| crystal | symmetry | system | functional | remark | result |
|---|---|---|---|---|---|
| Sc4Ni2ZnGa | R-3m, no. 166 | (10-10) facet, 5.3 Å thick film | DFT-r2SCAN | - | γ_surf 1.53 J/m2 |
| Cs2Tl3Cl5 | C2/m | (010) surface, 4.6 Å film | DFT-r2SCAN | - | calculated VBM–CBM gap 4.49 eV |
| MnCd7As16 | C2, no. 5 | distant pair | AK13 | - | net magnetic moment of the simulation cell (spin only) 10 μB; max. atomic spin moment ms 4.475 μB |
| CoAl4 | I4/mmm, no. 139 | gallium at the aluminum position (Ga_{Al}) (12-fold site), substituted fraction x = 1/36 | mBEEF | doubtful: it includes the strain energy of another functional's geometry | energy of substitution -0.04 eV |